crystal  symmetry  method  result
LaMgMnSnO6  Pc  r²SCAN+U  elastic constant (C11) 272 GPa; elastic constant (C12) 129 GPa; elastic constant (C13) 106 GPa; elastic constant (C22) 280 GPa; elastic constant (C23) 93.2 GPa; elastic constant (C33) 167 GPa
PdSnS4  No. 10  r²SCAN+rVV10  elastic constant (C11) 158 GPa; elastic constant (C12) 41.3 GPa; elastic constant (C13) 19.8 GPa; elastic constant (C22) 155 GPa; elastic constant (C23) 20.7 GPa; elastic constant (C33) 28.3 GPa
ordered Mg0.5Zn1.5Ga  No. 71  r²SCAN  elastic constant (C11) 120 GPa; elastic constant (C12) 63.4 GPa; elastic constant (C13) 27.6 GPa; elastic constant (C22) 98.7 GPa; elastic constant (C23) 37.6 GPa; elastic constant (C33) 152 GPa
diamminemagnesium chloride  No. 74  r²SCAN+rVV10  elastic constant (C11) 55.8 GPa; elastic constant (C12) 13.9 GPa; elastic constant (C13) 17.4 GPa; elastic constant (C22) 33.2 GPa; elastic constant (C23) 20.6 GPa; elastic constant (C33) 34.2 GPa
GdCoC2  No. 38  r²SCAN  elastic constant (C44) 146 GPa; elastic constant (C55) 82.6 GPa; elastic constant (C66) 83.7 GPa
C26H20B2Cl2N4O4  No. 2  r²SCAN+rVV10  elastic constant (C11) 26.2 GPa; elastic constant (C12) 9.5 GPa; elastic constant (C13) 12.5 GPa; elastic constant (C22) 14.2 GPa; elastic constant (C23) 8.6 GPa; elastic constant (C33) 34.8 GPa
NaCaB5O9  No. 14  r²SCAN  elastic constant (C44) 28.9 GPa; elastic constant (C55) 24.2 GPa; elastic constant (C66) 39.7 GPa; elastic constant (C15) 20.5 GPa; elastic constant (C25) 1.2 GPa; elastic constant (C35) -6.5 GPa
Hg2CdTeSe2  No. 36  r²SCAN+rVV10  elastic constant (C44) 11.0 GPa; elastic constant (C55) 10.7 GPa; elastic constant (C66) 10.8 GPa
C7H14N2O4  P-1  r²SCAN+rVV10  elastic constant (C11) 29.0 GPa; elastic constant (C12) 16.0 GPa; elastic constant (C13) 16.2 GPa; elastic constant (C22) 23.2 GPa; elastic constant (C23) 10.9 GPa; elastic constant (C33) 29.9 GPa
CdZn4O5  I-4m2  r²SCAN  elastic constant (C11) 203 GPa; elastic constant (C12) 84.6 GPa; elastic constant (C13) 130 GPa; elastic constant (C33) 167 GPa; elastic constant (C44) 46.0 GPa; elastic constant (C66) 16.8 GPa
ScIn3S6  R3  r²SCAN  elastic constant (C15) -3.7 GPa
MgS2O7  P-1  r²SCAN  elastic constant (C24) -2.1 GPa; elastic constant (C25) 2.9 GPa; elastic constant (C26) -7.3 GPa; elastic constant (C34) -3.2 GPa; elastic constant (C35) -4.4 GPa; elastic constant (C36) -15.5 GPa